Simulation summary

Within r2SCAN meta-GGA, LuCu4Ag [F-43m] is found to have a magnetization M of 0.00 μB per atom.
Within HSE06+D3, orthorhombic FrAlHBr<sub>3</sub> [P2<sub>1</sub>2<sub>1</sub>2<sub>1</sub>, no. 19] is found to have a magnetization M of 0.00 μB per atom.